Calculated properties

At the PBEsol ΔSCF on r2SCAN+rVV10 geometries level, a surface Ti atom (bonded to 5 O, and to Cl of the adsorbate; 0.7 Å below the adsorbate-free surface's top heavy atom) beside reacted SiH2Cl2 (split into ClH2Si (on O and Ti) and Cl (on Ti)) on pristine (101) facet of anatase TiO2 (adsorption density 0.86 nm⁻²) (remark: its lab check passed, but had no case like this; its calibration, in a metal, may not carry over; other products may be lower; less sure, as electrons probably drifted into a level that the hole pulls down; less sure for a transition metal in a compound) shows a Ti 2p3/2 core ionization energy (relative to the vacuum level of the surface with no adsorbate, calibrated using one experimental peak) of 463.09 eV.
According to PBEsol ΔSCF on r2SCAN+rVV10 geometries, a surface Ti atom (bonded to 9 Ti, and to O of the adsorbate; level with the adsorbate-free surface's top heavy atom; one of 3 alike) beside reacted acetic acid (split into C2H3O (on Ti) and OH (on Ti)) on bare Ti(0001) surface (adsorption density 0.84 nm⁻²) (remark: its lab check passed, but had no case like this; other products may be lower) has a Ti 2p3/2 core-level binding energy relative to EF (calibrated against one experimental peak) of 453.82 eV and a Ti 2p3/2 CLS relative to the substrate component of 0.09 eV.